Relaxed structures from a DFT study of interstitial H in amorphous In-Ti oxide (In:Ti = 5:1)

They can include metastable forms and reference structures, such as a clean host or a free molecule. Learned potentials proposed many of the starting structures, and made any amorphous part.

A periodic cell (HIn50O95Ti10, charge +1), relaxed in r2SCAN:
156
Lattice="12.6806 0 0 0 12.6806 0 0 0 12.6806" pbc="T T T"
O 9.456 2.236 0.069
O 3.311 0.292 0.164
In 0.115 3.198 0.16
In 5.219 1.617 0.419
In 4.782 11.211 0.394
O 2.217 3.157 0.59
In 11.087 8.617 0.646
O 8.916 9.448 0.628
Ti 3.729 8.029 0.835
O 8.508 12.315 0.809
Ti 12.156 12.235 1.008
O 0.05 1.34 1.142
O 0.097 7.021 1.139
In 7.51 4.318 1.243
O 7.139 2.249 1.295
O 5.397 4.999 1.275
O 2.885 6.374 1.276
Ti 8.752 1.328 1.464
In 10.971 5.844 1.512
O 4.734 9.472 1.549
H 8.574 9.755 1.515
O 1.188 11.82 1.624
O 5.652 12.582 1.626
In 2.18 1.131 1.801
O 7.39 7.386 1.846
O 11.6 10.35 1.774
O 12.009 4.009 1.883
In 3.541 4.312 2.036
O 10.67 0.102 2.145
O 9.325 4.789 2.08
O 4.166 2.249 2.154
O 2.381 8.768 2.394
O 10.451 7.641 2.534
In 0.878 10.226 2.916
In 6.045 6.321 2.962
In 1.452 6.941 2.954
O 8.181 10.178 2.986
O 1.837 4.773 3.137
O 9.338 2.036 3.186
In 11.5 1.669 3.303
In 10.245 10.921 3.294
O 7.061 4.567 3.43
In 8.594 8.033 3.433
In 5.123 0.664 3.466
O 0.871 2.292 3.483
O 4.375 7.256 3.548
Ti 0.161 4.192 3.588
In 4.036 9.406 3.631
O 12.346 5.947 3.796
O 2.999 0.687 3.886
O 5.261 11.062 3.93
O 7.309 0.216 3.997
In 9.207 4.335 4.108
Ti 7.049 11.12 4.128
O 12.275 11.598 4.077
O 0.302 8.648 4.186
O 4.089 4.147 4.308
O 11.194 3.582 4.511
O 2.328 10.523 4.518
O 9.967 9.153 4.641
O 7.068 7.35 4.713
In 11.293 7.52 4.67
In 2.632 2.716 4.768
In 6.044 3.627 5.011
O 9.567 6.188 5.13
O 2.074 6.881 5.124
O 9.66 11.866 5.11
In 8.816 1.161 5.175
O 5.423 1.67 5.288
O 11.272 1.178 5.485
O 8.117 3.205 5.564
In 4.17 6.682 5.597
In 2.654 12.259 5.643
O 0.91 3.826 5.692
Ti 11.818 12.035 5.722
O 3.996 8.822 5.782
In 1.744 8.892 5.758
O 7.176 10.398 5.807
O 5.78 5.399 6.188
In 9.265 10.079 6.379
In 11.806 2.891 6.531
In 1.119 5.69 6.54
Ti 7.368 6.87 6.497
O 2.908 1.63 6.564
O 0.81 12.185 6.634
O 11.965 6.925 6.679
O 11.389 10.552 6.664
O 4.325 11.699 6.756
In 5.421 9.898 6.924
In 5.076 0.922 7.239
O 8.792 8.032 7.198
O 8.918 1.351 7.253
O 3.216 5.829 7.327
In 10.061 6.089 7.277
O 6.036 7.742 7.322
O 8.044 5.425 7.581
O 10.57 4.065 7.73
O 1.216 8.922 7.721
In 8.284 3.302 7.792
O 5.962 2.916 7.932
In 4.925 4.702 8.062
In 0.303 10.754 8.176
O 8.893 10.68 8.304
In 2.206 2.162 8.45
O 0.097 2.46 8.42
O 6.552 0.262 8.639
O 0.614 5.566 8.602
In 8.764 0.001 8.799
In 12.435 7.594 8.8
O 6.028 9.865 8.917
O 3.934 1.069 9.14
O 3.122 3.914 9.168
O 10.342 6.94 9.273
In 9.327 8.906 9.287
O 11.533 9.391 9.264
O 11.728 11.925 9.312
In 2.669 6.217 9.388
O 3.78 8.024 9.363
In 5.843 7.855 9.489
In 12.026 4.201 9.665
O 5.608 5.777 9.683
O 10.078 1.306 9.837
O 1.647 11.122 9.861
In 5.917 2.006 9.954
O 7.908 2.804 9.953
In 12.241 0.983 10.166
In 6.034 11.478 10.152
O 1.228 7.563 10.314
In 2.594 9.356 10.374
O 10.046 4.38 10.475
O 1.647 1.624 10.551
O 7.811 7.892 10.559
O 8.056 12.128 10.705
Ti 11.547 10.568 10.814
In 2.981 12.629 10.759
Ti 9.527 2.631 10.921
In 9.089 6.138 10.948
O 9.776 10.198 11.101
O 4.122 10.836 11.074
O 11.661 2.652 11.197
In 2.758 3.517 11.255
O 5.585 0.49 11.361
O 0.64 4.712 11.402
O 3.201 5.606 11.362
O 4.926 3.195 11.558
In 5.345 5.407 11.771
O 12.372 9.475 11.915
O 11.818 12.196 11.915
O 7.481 5.363 12.106
O 6.685 10.341 12.145
Ti 8.399 11.128 12.134
In 1.388 6.599 12.229
O 5.22 7.517 12.34
O 2.587 8.596 12.336
O 10.327 6.854 12.439
In 7.148 8.262 12.669

A periodic cell (HIn50O95Ti10, charge +1), relaxed in HSE06:
156
Lattice="12.6806 0 0 0 12.6806 0 0 0 12.6806" pbc="T T T"
O 9.448 2.256 0.029
O 3.332 0.255 0.131
In 0.157 3.206 0.147
In 5.245 1.604 0.404
In 4.787 11.211 0.401
O 2.259 3.192 0.561
O 8.919 9.464 0.624
In 11.092 8.61 0.673
Ti 3.708 8.032 0.847
O 8.563 12.347 0.797
O 0.218 1.302 0.972
Ti 12.21 12.268 1.004
O 0.088 7.005 1.132
O 7.16 2.256 1.275
In 7.497 4.327 1.251
O 5.393 5 1.285
O 2.887 6.381 1.295
Ti 8.768 1.358 1.432
In 10.946 5.836 1.51
O 4.676 9.486 1.548
H 8.586 9.778 1.504
O 5.643 12.584 1.634
O 1.201 11.796 1.664
In 2.225 1.094 1.755
O 12.015 4.028 1.839
O 11.602 10.342 1.796
O 7.37 7.432 1.854
In 3.541 4.288 2.036
O 10.785 0.148 2.142
O 4.162 2.211 2.109
O 9.314 4.763 2.099
O 2.363 8.739 2.416
O 10.435 7.622 2.544
In 0.858 10.207 2.932
In 6.045 6.341 2.959
In 1.436 6.918 2.958
O 8.205 10.209 2.987
O 1.808 4.744 3.112
O 9.309 1.964 3.19
In 10.269 10.937 3.304
In 11.457 1.628 3.447
O 7.042 4.585 3.432
In 8.593 8.075 3.418
In 5.102 0.671 3.469
O 0.801 2.284 3.474
Ti 0.136 4.179 3.541
O 4.418 7.279 3.618
In 4.008 9.4 3.636
O 12.333 5.927 3.793
O 2.984 0.694 3.883
O 5.255 11.03 3.908
O 7.253 0.188 4.028
In 9.19 4.349 4.128
Ti 7.025 11.104 4.112
O 12.262 11.575 4.122
O 4.058 4.055 4.243
O 0.287 8.627 4.196
O 11.171 3.559 4.495
O 2.312 10.514 4.52
O 9.972 9.155 4.649
O 7.122 7.332 4.71
In 11.28 7.499 4.674
In 2.573 2.701 4.761
In 6.005 3.64 4.99
O 2.087 6.884 5.136
O 9.667 11.896 5.094
In 8.729 1.149 5.18
O 9.588 6.165 5.161
O 5.429 1.676 5.293
O 8.087 3.201 5.542
O 11.328 1.171 5.577
In 2.655 12.254 5.635
O 0.892 3.847 5.687
In 4.186 6.759 5.671
In 1.721 8.889 5.751
O 3.973 8.868 5.812
O 7.172 10.392 5.783
Ti 11.829 12.023 5.761
O 5.734 5.387 6.179
In 9.258 10.096 6.369
In 11.817 2.922 6.547
In 1.121 5.701 6.541
Ti 7.393 6.883 6.486
O 2.87 1.632 6.556
O 0.831 12.123 6.637
O 11.957 6.913 6.684
O 11.358 10.589 6.714
O 4.344 11.73 6.72
In 5.423 9.933 6.915
In 5.07 0.94 7.241
O 8.856 1.344 7.241
O 8.77 8.039 7.191
In 10.063 6.081 7.293
O 6.029 7.74 7.279
O 3.209 5.847 7.352
O 8.036 5.428 7.542
O 10.539 4.055 7.712
O 1.183 8.907 7.7
In 8.275 3.308 7.766
O 5.952 2.928 7.952
In 4.92 4.711 8.071
In 0.328 10.738 8.203
O 8.888 10.69 8.294
O 0.106 2.492 8.431
In 2.207 2.166 8.454
O 6.538 0.261 8.641
O 0.6 5.577 8.599
In 8.739 0.012 8.8
In 12.431 7.6 8.806
O 6.005 9.87 8.902
O 3.935 1.075 9.127
O 3.12 3.914 9.167
O 10.322 6.957 9.269
In 9.326 8.92 9.283
O 11.527 9.389 9.279
In 2.659 6.223 9.399
In 5.857 7.851 9.437
O 3.798 8.006 9.389
O 11.807 11.91 9.367
In 12.051 4.202 9.68
O 5.618 5.785 9.682
O 10.086 1.288 9.835
O 1.735 11.094 9.823
In 5.941 2.016 9.95
O 7.939 2.801 9.924
In 12.251 0.981 10.203
In 6.038 11.478 10.15
O 1.232 7.561 10.315
In 2.639 9.344 10.391
O 1.661 1.608 10.534
O 10.061 4.39 10.467
O 7.803 7.893 10.556
O 8.046 12.114 10.704
In 3.002 12.619 10.732
Ti 11.523 10.561 10.832
Ti 9.552 2.637 10.892
In 9.094 6.142 10.96
O 9.751 10.211 11.089
O 4.159 10.84 11.08
O 11.669 2.66 11.195
In 2.8 3.521 11.245
O 5.609 0.51 11.345
O 0.65 4.718 11.397
O 3.209 5.61 11.358
O 4.953 3.203 11.548
In 5.35 5.427 11.775
O 12.328 9.465 11.916
O 11.788 12.162 11.936
O 7.483 5.37 12.117
Ti 8.406 11.142 12.136
In 1.39 6.594 12.232
O 6.703 10.356 12.172
O 2.583 8.586 12.34
O 5.215 7.514 12.399
O 10.305 6.859 12.462
In 7.14 8.279 12.664

A periodic cell (In50O95Ti10), relaxed in r2SCAN:
155
Lattice="12.6806 0 0 0 12.6806 0 0 0 12.6806" pbc="T T T"
O 9.467 2.259 0.074
O 3.311 0.282 0.168
In 0.123 3.197 0.156
In 5.234 1.618 0.43
In 4.781 11.214 0.417
O 2.223 3.173 0.592
In 10.94 8.643 0.577
O 8.9 9.375 0.553
Ti 3.736 8.02 0.837
O 8.516 12.325 0.826
Ti 12.179 12.233 0.991
O 0.106 1.325 1.098
In 7.508 4.346 1.243
O 0.112 6.962 1.153
O 7.147 2.265 1.286
O 5.399 4.996 1.287
O 2.913 6.374 1.3
Ti 8.758 1.339 1.461
In 10.971 5.834 1.492
O 4.698 9.477 1.573
O 1.188 11.784 1.618
O 11.543 10.368 1.738
O 5.645 12.589 1.654
In 2.181 1.12 1.796
O 7.345 7.285 1.781
O 11.995 3.988 1.877
In 3.539 4.313 2.047
O 10.678 0.153 2.1
O 4.156 2.241 2.147
O 9.33 4.769 2.086
O 2.345 8.753 2.406
O 10.416 7.625 2.487
In 0.801 10.191 2.896
In 6.05 6.304 3.025
In 1.419 6.927 2.954
O 8.063 10.308 3.011
O 1.812 4.764 3.135
O 9.318 2.013 3.211
In 8.524 8.229 3.182
In 10.137 10.978 3.195
In 11.483 1.642 3.348
O 7.058 4.538 3.442
In 5.085 0.688 3.48
O 0.84 2.281 3.492
Ti 0.135 4.182 3.577
O 4.411 7.292 3.608
In 3.982 9.426 3.638
O 12.306 5.929 3.812
O 2.963 0.691 3.884
O 5.172 11.102 3.976
O 12.224 11.624 4.027
O 7.241 0.274 4.08
In 9.195 4.321 4.116
O 0.23 8.621 4.173
Ti 6.968 11.177 4.18
O 4.076 4.116 4.277
O 11.182 3.555 4.519
O 9.899 9.17 4.546
O 2.253 10.523 4.504
In 11.187 7.503 4.632
O 7.174 7.37 4.652
In 2.612 2.712 4.779
In 6.026 3.614 5.018
O 2.075 6.894 5.118
O 9.648 11.869 5.081
In 8.805 1.159 5.217
O 9.574 6.112 5.206
O 5.331 1.69 5.321
O 11.251 1.161 5.524
O 8.099 3.193 5.587
In 2.628 12.249 5.635
O 0.901 3.827 5.697
In 4.182 6.764 5.661
In 1.665 8.893 5.735
Ti 11.776 11.996 5.687
O 3.936 8.878 5.805
O 7.137 10.427 5.843
O 5.776 5.404 6.155
In 9.239 10.058 6.325
Ti 7.42 6.88 6.434
In 11.812 2.88 6.539
In 1.101 5.703 6.515
O 2.853 1.616 6.573
O 11.381 10.49 6.608
O 0.774 12.156 6.601
O 11.958 6.94 6.664
O 4.278 11.707 6.787
In 5.388 9.915 6.942
O 6.035 7.745 7.245
O 8.794 8.031 7.167
In 5.061 0.91 7.268
O 8.888 1.328 7.298
O 3.216 5.826 7.323
In 10.073 6.063 7.3
O 8.034 5.429 7.582
O 10.569 4.039 7.743
O 1.22 8.922 7.714
In 8.279 3.297 7.807
O 5.954 2.91 7.943
In 4.934 4.703 8.043
In 0.291 10.752 8.154
O 8.913 10.669 8.26
O 0.093 2.458 8.43
In 2.198 2.167 8.463
O 0.61 5.559 8.584
O 6.538 0.247 8.674
In 12.444 7.592 8.78
O 6.013 9.861 8.922
In 8.752 12.644 8.855
O 3.923 1.076 9.155
O 3.123 3.919 9.17
O 11.561 9.39 9.247
O 10.347 6.953 9.262
O 3.791 8.015 9.348
In 9.348 8.93 9.284
O 11.727 11.935 9.279
In 2.673 6.207 9.386
In 5.863 7.838 9.429
In 12.029 4.2 9.667
O 5.598 5.773 9.674
O 10.06 1.28 9.88
O 1.628 11.1 9.873
In 5.914 1.999 9.969
O 7.9 2.801 9.964
In 12.232 0.977 10.168
In 6.062 11.449 10.207
O 1.235 7.554 10.3
O 10.038 4.378 10.446
In 2.61 9.345 10.372
O 7.813 7.888 10.512
O 1.644 1.622 10.559
O 8.069 11.99 10.738
Ti 11.598 10.553 10.808
In 2.971 12.617 10.765
Ti 9.524 2.635 10.929
In 9.076 6.136 10.924
O 9.841 10.219 11.076
O 4.115 10.836 11.084
O 11.659 2.656 11.196
In 2.765 3.522 11.26
O 5.594 0.492 11.381
O 0.652 4.707 11.389
O 3.201 5.613 11.369
O 4.926 3.199 11.562
In 5.343 5.418 11.777
O 12.365 9.429 11.93
O 11.885 12.187 11.891
O 7.479 5.331 12.074
In 1.379 6.609 12.228
O 6.64 10.342 12.19
O 5.22 7.524 12.343
O 2.584 8.577 12.334
Ti 8.423 11.014 12.253
O 10.375 6.788 12.387
In 7.157 8.281 12.658

A periodic cell (HIn50O95Ti10, charge -1), relaxed in r2SCAN:
156
Lattice="12.6806 0 0 0 12.6806 0 0 0 12.6806" pbc="T T T"
O 9.505 2.228 0.046
In 0.124 3.16 0.126
O 9.095 9.389 0.057
O 3.28 0.444 0.345
In 4.931 11.427 0.336
In 5.206 1.768 0.501
O 2.219 3.16 0.638
In 11.064 8.612 0.59
Ti 12.117 12.213 0.827
O 8.289 12.431 0.814
Ti 3.789 8.122 0.868
O 12.563 1.35 1.133
O 5.443 5.057 1.128
O 0.108 7.059 1.142
O 7.165 2.389 1.235
In 7.538 4.459 1.183
Ti 8.708 1.395 1.438
In 11.016 5.81 1.441
O 4.558 9.707 1.435
O 2.861 6.417 1.466
O 5.639 0.074 1.702
O 7.442 7.358 1.674
O 1.066 11.882 1.687
O 12.225 4.121 1.846
O 11.62 10.294 1.778
O 10.583 0.053 2.015
In 2.075 1.212 1.955
In 3.578 4.445 2.024
O 9.427 4.666 1.975
O 4.261 2.459 2.331
O 10.438 7.579 2.459
O 2.368 8.813 2.452
In 6.038 6.413 2.89
In 1.371 7.011 2.941
O 8.105 10.24 2.872
In 0.801 10.254 2.948
H 4.802 7.852 2.962
O 9.325 2.005 3.201
In 8.564 8.149 3.23
In 10.158 10.954 3.162
In 11.438 1.528 3.281
O 7.147 4.612 3.374
In 5.096 0.766 3.535
O 0.73 2.127 3.534
O 2.041 4.324 3.478
Ti 0.185 4.107 3.619
In 4.003 9.544 3.583
O 4.562 5.335 3.814
O 12.441 5.901 3.782
O 2.979 0.763 3.941
O 5.213 11.157 3.897
O 7.287 0.256 4.003
In 9.197 4.289 4.043
Ti 7.016 11.17 4.044
O 12.197 11.664 4.037
O 0.27 8.635 4.2
O 11.206 3.535 4.447
O 9.953 9.159 4.484
O 7.133 7.391 4.601
In 11.246 7.474 4.61
O 2.282 10.523 4.572
In 2.585 2.767 4.949
In 5.937 3.804 4.968
O 2.077 6.831 5.022
O 9.611 11.865 5.033
O 9.622 6.11 5.097
In 8.749 1.194 5.2
O 5.47 1.755 5.315
O 11.179 1.153 5.535
In 4.098 6.442 5.547
O 8.07 3.247 5.555
O 4.058 8.674 5.602
In 1.772 8.813 5.747
O 7.132 10.404 5.707
Ti 11.713 12.012 5.689
In 2.594 12.257 5.68
O 0.802 3.824 5.779
O 3.943 3.969 5.975
In 9.197 10.041 6.227
O 5.93 5.559 6.266
Ti 7.387 6.87 6.406
In 11.761 2.856 6.541
O 2.726 1.462 6.608
In 1.113 5.696 6.577
O 11.989 6.939 6.633
O 11.293 10.473 6.593
O 0.696 12.095 6.609
O 4.358 11.713 6.698
In 5.413 9.905 6.871
O 8.922 8.026 7.079
In 10.115 6.049 7.221
In 5.138 0.948 7.26
O 8.869 1.362 7.272
O 6.203 7.908 7.279
O 3.094 6.103 7.397
O 8.114 5.492 7.595
O 10.554 4.03 7.734
O 1.137 8.925 7.689
In 8.216 3.342 7.783
In 4.747 4.569 7.909
O 6.057 2.939 7.994
In 0.099 10.691 8.11
O 8.866 10.648 8.161
O 0.115 2.459 8.423
In 2.271 2.151 8.488
O 0.551 5.603 8.631
O 6.627 0.239 8.737
In 8.814 12.629 8.788
In 12.417 7.623 8.858
O 5.867 9.928 8.926
O 4.068 1.211 9.082
In 9.315 8.865 9.085
O 3.03 3.992 9.181
O 10.376 6.936 9.212
O 11.624 11.976 9.256
In 5.854 7.858 9.378
O 3.796 8.086 9.42
In 2.729 6.254 9.452
O 11.416 9.428 9.484
O 5.403 5.791 9.568
In 12.029 4.234 9.667
O 10.026 1.308 9.857
In 12.207 1.059 10.026
In 5.9 1.975 10.006
O 7.881 2.829 10.042
O 1.284 10.876 9.98
In 6.106 11.464 10.244
O 1.237 7.565 10.332
O 7.83 7.93 10.403
In 2.615 9.355 10.447
O 1.698 1.683 10.532
O 10.053 4.407 10.454
O 8.329 11.613 10.584
Ti 9.503 2.671 10.918
In 9.126 6.193 10.893
Ti 12.014 10.748 10.908
O 3.894 11.014 11.127
O 11.671 2.668 11.157
In 2.4 12.504 11.219
In 2.769 3.535 11.284
O 0.664 4.715 11.425
O 5.779 0.48 11.523
O 3.203 5.634 11.459
O 4.906 3.21 11.561
In 5.374 5.463 11.691
O 0.254 12.353 11.761
O 7.509 5.409 11.98
O 12.477 9.451 11.968
O 10.674 11.478 12.108
O 6.669 10.439 12.161
In 1.388 6.606 12.254
O 10.485 6.786 12.332
Ti 8.752 11.189 12.264
O 5.23 7.596 12.381
O 2.562 8.535 12.384
In 7.176 8.436 12.575

A periodic cell (HIn50O95Ti10, charge -1), relaxed in HSE06:
156
Lattice="12.6806 0 0 0 12.6806 0 0 0 12.6806" pbc="T T T"
O 9.519 2.209 0.011
O 9.082 9.409 0.048
In 0.138 3.152 0.14
In 4.922 11.42 0.347
O 3.265 0.435 0.381
In 5.208 1.763 0.488
O 2.231 3.148 0.625
In 11.04 8.61 0.597
Ti 12.124 12.209 0.843
O 8.321 12.437 0.812
Ti 3.788 8.115 0.885
O 12.595 1.33 1.105
O 5.452 5.07 1.136
O 0.109 7.041 1.132
O 7.187 2.387 1.196
In 7.531 4.452 1.184
Ti 8.721 1.405 1.403
In 11.012 5.811 1.449
O 4.533 9.702 1.433
O 2.865 6.41 1.488
O 5.635 0.081 1.692
O 7.42 7.416 1.701
O 1.047 11.871 1.707
O 12.228 4.129 1.836
O 11.614 10.28 1.786
O 10.626 0.046 2.028
In 2.059 1.21 1.965
In 3.595 4.446 2.038
O 9.416 4.669 1.972
O 4.306 2.476 2.31
O 10.427 7.577 2.459
O 2.365 8.812 2.466
In 6.047 6.417 2.904
In 1.366 7.016 2.934
O 8.124 10.256 2.908
H 4.789 7.845 2.96
In 0.795 10.246 2.96
O 9.316 1.972 3.176
In 8.567 8.162 3.248
In 10.176 10.951 3.179
In 11.425 1.523 3.305
O 7.143 4.619 3.374
In 5.092 0.782 3.52
O 0.706 2.127 3.512
O 2.045 4.282 3.471
Ti 0.184 4.1 3.607
In 3.995 9.541 3.591
O 4.569 5.343 3.832
O 12.455 5.892 3.759
O 2.987 0.788 3.934
O 5.225 11.134 3.866
O 7.247 0.245 4.05
In 9.197 4.298 4.034
Ti 7.008 11.167 4.056
O 12.189 11.627 4.064
O 0.272 8.627 4.202
O 11.206 3.518 4.408
O 9.961 9.154 4.5
O 7.152 7.382 4.614
In 11.253 7.464 4.601
O 2.288 10.528 4.577
In 2.577 2.789 4.963
In 5.936 3.83 4.979
O 2.071 6.837 5.028
O 9.618 11.877 5.028
O 9.658 6.096 5.076
In 8.743 1.188 5.179
O 5.442 1.783 5.303
O 8.071 3.238 5.518
O 11.22 1.149 5.554
In 4.076 6.439 5.562
O 4.055 8.681 5.612
In 1.771 8.819 5.741
O 7.124 10.409 5.713
Ti 11.723 12.006 5.702
In 2.596 12.276 5.675
O 0.773 3.868 5.758
O 3.948 3.961 6.004
In 9.191 10.051 6.231
O 5.907 5.587 6.276
Ti 7.373 6.889 6.42
In 11.775 2.868 6.537
O 2.541 1.478 6.574
In 1.095 5.718 6.588
O 11.972 6.93 6.624
O 11.257 10.514 6.629
O 0.706 12.019 6.596
O 4.381 11.757 6.664
In 5.404 9.926 6.875
O 8.913 8.033 7.068
In 5.241 0.952 7.234
O 8.819 1.335 7.243
In 10.112 6.047 7.205
O 6.21 7.935 7.294
O 3.069 6.101 7.409
O 8.109 5.509 7.545
In 8.256 3.347 7.729
O 10.477 4.001 7.655
O 1.103 8.902 7.665
In 4.76 4.562 7.921
O 6.13 2.985 7.986
In 0.094 10.665 8.117
O 8.857 10.64 8.175
O 0.112 2.5 8.437
In 2.288 2.17 8.471
O 0.499 5.602 8.626
O 6.644 0.24 8.745
In 8.817 12.629 8.783
In 12.412 7.614 8.876
O 5.82 9.955 8.933
O 4.135 1.32 8.962
In 9.314 8.847 9.071
O 3.025 4.004 9.193
O 10.359 6.932 9.204
O 11.666 11.968 9.279
In 5.852 7.878 9.376
In 2.761 6.261 9.464
O 3.802 8.095 9.454
O 11.408 9.416 9.48
O 5.381 5.811 9.575
In 12.065 4.227 9.709
O 10.05 1.319 9.812
In 12.23 1.061 10.008
In 5.921 1.992 9.993
O 1.264 10.817 10.001
O 7.903 2.806 10.072
O 1.247 7.533 10.333
In 6.127 11.472 10.255
O 10.077 4.398 10.44
O 7.824 7.929 10.398
O 1.742 1.626 10.487
In 2.616 9.341 10.485
O 8.334 11.644 10.601
Ti 9.525 2.659 10.889
In 9.13 6.181 10.899
Ti 12.027 10.731 10.91
O 11.704 2.648 11.162
O 3.852 11.016 11.169
In 2.784 3.531 11.285
In 2.358 12.473 11.294
O 0.683 4.697 11.438
O 5.735 0.489 11.492
O 3.211 5.625 11.469
O 4.913 3.21 11.556
In 5.378 5.475 11.701
O 0.255 12.315 11.775
O 7.51 5.41 11.985
O 12.435 9.428 11.961
O 10.68 11.476 12.108
O 6.653 10.451 12.157
In 1.397 6.588 12.259
Ti 8.783 11.205 12.26
O 10.458 6.782 12.351
O 5.23 7.599 12.413
O 2.564 8.503 12.402
In 7.164 8.46 12.587

A periodic cell (HIn50O95Ti10, charge +1), relaxed in r2SCAN:
156
Lattice="12.6806 0 0 0 12.6806 0 0 0 12.6806" pbc="T T T"
O 9.404 2.216 0.057
In 0.106 3.173 0.136
O 9.08 9.404 0.114
O 3.31 0.32 0.296
In 4.828 11.231 0.435
In 5.216 1.614 0.471
O 2.195 3.128 0.598
In 11.072 8.586 0.594
Ti 3.759 8.019 0.848
Ti 12.151 12.183 0.823
O 8.31 12.3 0.924
O 0.109 6.979 1.132
O 12.606 1.337 1.154
In 7.497 4.306 1.229
O 5.402 5.025 1.271
O 2.892 6.365 1.276
O 7.117 2.258 1.366
Ti 8.718 1.319 1.469
In 10.988 5.799 1.486
O 4.692 9.483 1.598
O 7.342 7.473 1.734
O 1.093 11.85 1.666
O 5.623 12.598 1.742
O 11.634 10.295 1.764
In 2.108 1.161 1.878
O 11.99 3.959 1.873
O 10.627 0.068 2.033
In 3.526 4.348 2.024
H 7.827 10.812 2.005
O 9.302 4.8 2.07
O 4.161 2.317 2.217
O 2.34 8.756 2.416
O 10.432 7.618 2.453
In 6.069 6.356 2.918
In 1.4 6.933 2.929
In 0.846 10.213 2.92
O 8.052 10.365 2.852
O 1.811 4.769 3.124
In 11.499 1.646 3.18
O 9.32 1.983 3.184
In 10.269 10.968 3.209
In 8.572 8.053 3.259
O 7.046 4.588 3.437
In 5.05 0.737 3.522
O 0.872 2.281 3.467
O 4.37 7.25 3.496
Ti 0.139 4.181 3.591
O 12.28 5.931 3.745
In 3.987 9.381 3.668
O 2.949 0.684 3.904
O 5.182 11.073 3.998
O 12.251 11.63 4.049
In 9.199 4.319 4.091
O 7.16 0.278 4.249
O 0.233 8.656 4.207
Ti 6.925 11.193 4.251
O 4.053 4.273 4.397
O 11.175 3.537 4.481
O 9.857 9.19 4.46
O 7.106 7.391 4.632
In 11.227 7.521 4.631
O 2.286 10.507 4.556
In 2.647 2.737 4.8
In 6.044 3.659 5.037
O 9.6 11.844 5.032
O 9.561 6.167 5.097
O 1.998 6.861 5.09
In 8.865 1.172 5.202
O 5.215 1.782 5.345
O 11.242 1.152 5.46
In 4.072 6.524 5.477
O 8.111 3.191 5.557
O 0.873 3.845 5.653
Ti 11.779 12.018 5.687
In 2.615 12.258 5.674
O 3.949 8.732 5.798
In 1.695 8.857 5.77
O 7.099 10.356 5.833
O 5.801 5.458 6.185
In 9.217 10.038 6.268
Ti 7.373 6.865 6.43
O 2.734 1.586 6.55
In 11.817 2.856 6.507
In 1.058 5.694 6.54
O 11.935 6.938 6.649
O 11.32 10.468 6.565
O 0.738 12.103 6.631
O 4.326 11.705 6.749
In 5.325 9.852 6.98
O 8.866 8.011 7.098
In 10.075 6.043 7.23
In 5.149 0.89 7.291
O 8.934 1.327 7.282
O 3.187 5.773 7.284
O 6.148 7.805 7.332
O 8.054 5.431 7.53
O 10.568 4.024 7.7
O 1.102 8.897 7.727
In 8.275 3.289 7.802
O 6.03 2.941 7.9
In 4.943 4.7 8.055
In 0.095 10.681 8.119
O 8.901 10.622 8.192
O 0.123 2.478 8.408
In 2.287 2.148 8.477
O 0.574 5.583 8.596
O 6.633 0.217 8.741
In 8.808 12.601 8.807
In 12.382 7.612 8.874
O 5.856 9.888 9
O 4.062 1.163 9.097
In 9.3 8.842 9.136
O 3.14 3.944 9.178
O 10.346 6.911 9.222
O 3.761 7.969 9.296
O 11.648 11.975 9.262
In 2.639 6.162 9.367
In 5.841 7.843 9.47
O 11.404 9.421 9.504
In 12.013 4.217 9.662
O 5.632 5.773 9.675
O 10.006 1.267 9.906
In 12.218 1.056 10.041
In 5.897 1.979 9.995
O 7.879 2.829 9.971
O 1.311 10.833 9.982
O 1.227 7.526 10.322
In 6.093 11.451 10.306
O 10.028 4.385 10.43
In 2.642 9.279 10.382
O 1.699 1.65 10.505
O 7.845 7.906 10.466
O 8.315 11.542 10.587
Ti 9.483 2.652 10.921
Ti 12.054 10.725 10.907
In 9.084 6.144 10.95
O 3.929 10.943 11.126
In 2.433 12.453 11.149
O 11.637 2.651 11.176
In 2.788 3.5 11.27
O 0.66 4.683 11.387
O 3.216 5.599 11.363
O 5.872 0.506 11.494
O 4.925 3.188 11.606
In 5.361 5.422 11.765
O 0.279 12.335 11.763
O 12.478 9.432 11.983
O 7.493 5.303 12.073
O 10.695 11.475 12.1
In 1.405 6.569 12.232
O 6.625 10.434 12.226
O 5.236 7.547 12.313
Ti 8.82 11.173 12.252
O 10.443 6.763 12.367
O 2.602 8.567 12.352
In 7.144 8.441 12.583
